DFT results

Ca2AuP (Cm) by PET-OMat-S (machine-learned potential) -> Voigt–Reuss–Hill shear modulus 14.30 GPa, VRH-averaged elastic modulus E 38.06 GPa, polycrystalline Poisson's ratio ν (Hill average) 0.331, speed of sound (longitudinal, polycrystalline) 3.484 km/s, polycrystalline shear wave velocity 1.752 km/s, elastic-constant Debye temperature TD 193.9 K
SrPdO₃ (#63) by MACE-MPA-0 (machine-learned potential) -> Voigt–Reuss–Hill shear modulus 55.12 GPa, VRH-averaged elastic modulus E 142.2 GPa, largest normal-mode wavenumber at the simulation cell's Brillouin-zone center 460.9 cm-1, polycrystalline Poisson's ratio ν (Hill average) 0.290, speed of sound (longitudinal, polycrystalline) 5.434 km/s, polycrystalline shear wave velocity 2.953 km/s
PtSbAs (#198) by PET-MAD-S 1.6 (machine-learned potential) -> Voigt–Reuss–Hill shear modulus 64.26 GPa, VRH-averaged elastic modulus E 161.9 GPa, single-crystal elastic constant C11 217.6 GPa, single-crystal elastic constant C12 59.70 GPa, single-crystal elastic constant C44 55.98 GPa, polycrystalline Poisson's ratio ν (Hill average) 0.260
CaCrMoO₆ (#8) by PET-OMat-S (machine-learned potential) -> Voigt–Reuss–Hill shear modulus 21.57 GPa, VRH-averaged elastic modulus E 54.21 GPa, largest normal-mode wavenumber at the simulation cell's Brillouin-zone center 909.9 cm-1, polycrystalline Poisson's ratio ν (Hill average) 0.257, speed of sound (longitudinal, polycrystalline) 4.434 km/s, polycrystalline shear wave velocity 2.536 km/s
Cs4Zn3CdAs4 (I-42m) by PET-OMAD-S (machine-learned potential) -> Voigt–Reuss–Hill shear modulus 17.19 GPa, VRH-averaged elastic modulus E 40.81 GPa, largest normal-mode wavenumber at the simulation cell's Brillouin-zone center 193.7 cm-1, E_mix (ref. CsCdAs and CsZnAs, both P4/nmm) 8.349 meV per atom, polycrystalline Poisson's ratio ν (Hill average) 0.187, speed of sound (longitudinal, polycrystalline) 2.830 km/s
La3YNi14 (R3m) by MACE-MPA-0 (machine-learned potential) -> Voigt–Reuss–Hill shear modulus 48.90 GPa, VRH-averaged elastic modulus E 129.2 GPa, largest normal-mode wavenumber at the simulation cell's Brillouin-zone center 265.3 cm-1, E_mix (ref. Y₂Ni₇ and La₂Ni₇, both R3̄m) 2.402 meV per atom, polycrystalline Poisson's ratio ν (Hill average) 0.321, speed of sound (longitudinal, polycrystalline) 4.744 km/s
Cs₂MgI₄ (#139) by PBEsol -> Voigt–Reuss–Hill shear modulus 5.28 GPa, VRH-averaged elastic modulus E 14.00 GPa, single-crystal elastic constant C11 26.55 GPa, single-crystal elastic constant C12 5.55 GPa, single-crystal elastic constant C13 7.63 GPa, single-crystal elastic constant C33 26.15 GPa
Zr2Ga (I4/mcm) by MACE-MPA-0 (machine-learned potential) -> Voigt–Reuss–Hill shear modulus 39.45 GPa, VRH-averaged elastic modulus E 103.1 GPa, single-crystal elastic constant C11 133.4 GPa, single-crystal elastic constant C12 96.46 GPa, single-crystal elastic constant C13 60.85 GPa, single-crystal elastic constant C33 113.4 GPa
Hf₃Zr₃B₃N₂ (#8) by PET-OMat-S (machine-learned potential) -> Voigt–Reuss–Hill shear modulus 106.7 GPa, VRH-averaged elastic modulus E 263.3 GPa, largest normal-mode wavenumber at the simulation cell's Brillouin-zone center 630.5 cm-1, E_mix (ref. Zr₆B₃N₂ and Hf₆B₃N₂, both C2/m) 1.896 meV per atom, polycrystalline Poisson's ratio ν (Hill average) 0.234, speed of sound (longitudinal, polycrystalline) 5.833 km/s
ordered Cd₀.₇₅Zn₀.₂₅Te₀.₂₅Se₀.₇₅ (#8) by PBEsol -> Voigt–Reuss–Hill shear modulus 17.67 GPa, VRH-averaged elastic modulus E 47.66 GPa, largest normal-mode wavenumber at the simulation cell's Brillouin-zone center 206.4 cm-1, E_mix (ref. Cd₃ZnTe₄ and Cd₃ZnSe₄, both I4̄2m) 8.112 meV per atom, polycrystalline Poisson's ratio ν (Hill average) 0.349, speed of sound (longitudinal, polycrystalline) 3.645 km/s
Pb10TeSSe8 (P-1) by GFN1-xTB (tight binding) -> Voigt–Reuss–Hill shear modulus 43.84 GPa, VRH-averaged elastic modulus E 113.8 GPa, largest normal-mode wavenumber at the simulation cell's Brillouin-zone center 234.6 cm-1, E_mix (ref. Pb₅SSe₄ and Pb₅TeSe₄, both C2/m) 3.848 meV per atom, polycrystalline Poisson's ratio ν (Hill average) 0.298, speed of sound (longitudinal, polycrystalline) 4.086 km/s
TiCo₅Al₄ (#123) by MACE-MPA-0 (machine-learned potential) -> Voigt–Reuss–Hill shear modulus 94.80 GPa, VRH-averaged elastic modulus E 241.7 GPa, single-crystal elastic constant C11 259.6 GPa, single-crystal elastic constant C12 133.5 GPa, single-crystal elastic constant C13 137.7 GPa, single-crystal elastic constant C33 271.7 GPa
Hf₂InB₂ (#65) by PET-MAD-S 1.6 (machine-learned potential) (remark: doubtful: it relaxed to a cell whose proportions differ from the given one's by over 8%) -> Voigt–Reuss–Hill shear modulus 57.62 GPa, VRH-averaged elastic modulus E 148.3 GPa, polycrystalline Poisson's ratio ν (Hill average) 0.287, speed of sound (longitudinal, polycrystalline) 4.228 km/s, polycrystalline shear wave velocity 2.312 km/s, elastic-constant Debye temperature TD 309.9 K
Ta₃TiMo₅ (#8) by PET-OMat-S (machine-learned potential) -> Voigt–Reuss–Hill shear modulus 65.28 GPa, VRH-averaged elastic modulus E 177.6 GPa, largest normal-mode wavenumber at the simulation cell's Brillouin-zone center 246.9 cm-1, E_mix (ref. Ti₄Mo₅ and Ta₄Mo₅, both Fmmm) -0.449 meV per atom, polycrystalline Poisson's ratio ν (Hill average) 0.360, speed of sound (longitudinal, polycrystalline) 5.010 km/s
CdBiO₃ (#146) by LDA -> Voigt–Reuss–Hill shear modulus 36.51 GPa, VRH-averaged elastic modulus E 99.19 GPa, single-crystal elastic constant C11 211.3 GPa, single-crystal elastic constant C12 128.6 GPa, single-crystal elastic constant C13 81.34 GPa, single-crystal elastic constant C33 121.0 GPa
La₄Al₂O (#139) by SevenNet-0 (machine-learned potential) -> Voigt–Reuss–Hill shear modulus 12.53 GPa, VRH-averaged elastic modulus E 35.02 GPa, single-crystal elastic constant C11 111.3 GPa, single-crystal elastic constant C12 55.21 GPa, single-crystal elastic constant C13 35.96 GPa, single-crystal elastic constant C33 63.67 GPa